First-principles data

corundum (Al$_2$O$_3$), oxygen–hafnium defect pair (O$_{i}$–Hf$_{Al}$), charge +2, spin 1/2, about C1 symmetry, nucleus: Al with 6 O at 1.75 to 1.93 Å, 1.78 Å from the atom with the most spin by PBEsol on HSE06 geometries (remark: the isotropic part lacks core polarization) => isotropic ²⁷Al HFCC -17.1 MHz, axial part b of the aluminum-27 hyperfine interaction (A∥ = A$_{iso}$ + 2b) 0.71 MHz
wurtzite AlN, strontium dopant on an aluminum site, charge +1, spin 1, about Cs symmetry, nucleus: Al with 4 N at 1.85 to 1.94 Å, 1.94 Å from the atom with the most spin, mean of 2 alike by HSE06 hybrid DFT (remark: the isotropic part lacks core polarization) => isotropic ²⁷Al HFCC -10.1 MHz, axial part b of the aluminum-27 hyperfine interaction (A∥ = A$_{iso}$ + 2b) 0.40 MHz